Computed values

Within rev-vdW-DF2, Si3H8* on Si-terminated NiSi2(111) (remark: this method missed its lab check) is found to have an adsorption energy (negative if bound) of -0.53 eV and a formation energy (against SiH4(g) and H2(g)) of -0.37 eV.

Tetrakis(ethylmethylamido)hafnium adsorbed on Cu2O(100) with bridging OH at an areal density of 5.6/nm², standing in for copper's native oxide (surface cell area 1.43 nm²) was studied in transition-state theory on HSE06-D3(BJ)//r2SCAN+rVV10 (remark: not checked against measurements), where its Arrhenius activation energy of molecular desorption (250 °C) equals 1.53 eV, its log10 of the rate constant of molecular desorption in s⁻¹ (150 °C) equals 3.5, its log10 of the rate constant of molecular desorption in s⁻¹ (250 °C) equals 7.0, its log10 of the rate constant of molecular desorption in s⁻¹ (350 °C) equals 9.3 and its log10 of the rate constant of molecular desorption in s⁻¹ (450 °C) equals 11.0.

tetragonal Zr2Zn [I4/mmm] was studied in rev-vdW-DF2 (remark: has imaginary modes), where its shortest Zn-Zn distance equals 3.281 Å, its shortest Zn-Zr distance equals 2.910 Å and its shortest Zr-Zr distance equals 3.129 Å.

Within r2SCAN+rVV10, the reaction H* + H* → H2(g) (recombinative desorption) at the two atoms of one dimer (Si-H and Si-H) on otherwise adsorbate-free Si(001) 2×1 surface with one Ge atom in the subsurface directly under the adsorption site (2.36 nm² supercell) is found to have a H-H distance at the transition state (a bond that the reaction forms) of 0.98 Å, a Si-H distance at the transition state (a bond that the reaction breaks, shorter of two) of 1.67 Å, a Si-H distance at the transition state (a bond that the reaction breaks, longer of two) of 2.04 Å and a lower bound on the transition state's imaginary frequency of 890 cm-1.

A C atom (bonded to H, 2 C and Zr; one of 5 alike) of intact adsorbed ZrCp(NMe2)3 on 0.25 ML O(fcc)/Ir(111)-(2×2) (surface concentration Γ = 0.98 nm⁻²) was studied in r2SCAN ΔSCF on r2SCAN+rVV10 geometries (remark: not checked against measurements), where its core-level C 1s binding-energy shift (relative to C bonded to H, 2 C and Zr in gaseous ZrCp(NMe2)3, after adding the adsorbate-free surface's work function) equals 0.31 eV, its initial-state part of the C 1s shift (relative to C bonded to H, 2 C and Zr in gaseous ZrCp(NMe2)3, after adding the adsorbate-free surface's work function) equals 1.72 eV and its final-state (screening) part of the C 1s shift (relative to C bonded to H, 2 C and Zr in gaseous ZrCp(NMe2)3, after adding the adsorbate-free surface's work function) equals -1.41 eV.

A Mn substitutional on Ga in GaN (gallium(III) nitride) (spin state with total moment 3 μB for defect charge +1 and 4 μB for defect charge 0) was studied in DFT-r2SCAN (remark: such values missed their lab check), where its emission width at 0 K (electron capture at charge +1) equals 0.45 eV.

The reaction MoCl5 → MoCl4* + Cl* at a full inhibitor layer of aniline (bound by aniline → C6H6N* + H*; 1.4 per nm²) on dried amorphous SiO2, with strained, exposed Si and 1.4 free OH per nm² (1.45 nm² cell, gas at 10 Pa) was studied in transition-state theory on rev-vdW-DF2//r2SCAN+rVV10 (remark: not checked against measurements; one patch of a glass that a learned potential made; the slab has a lower form; with estimated vibrations), where its Arrhenius activation energy of the reaction from the adsorbed state (400 °C) equals 1.46 eV, its log10 of the rate constant of the reaction from the adsorbed state in s⁻¹ (400 °C) equals 2.3, its log10 of the reverse rate constant in s⁻¹ (400 °C) equals 4.3 and its log10 of the forward rate per site in s⁻¹, ignoring the reverse reaction (400 °C) equals -4.8.

the saddle point for the gas-phase HfCl4 + SiH4 → Hf(SiH3)Cl3 + HCl silylation reaction (on the S = 0 spin surface) was studied in ωB97X-D3(BJ), where its magnitude of the imaginary frequency equals 400 cm-1 and its total Hirshfeld charge on the first reactant's atoms equals 0.01 e.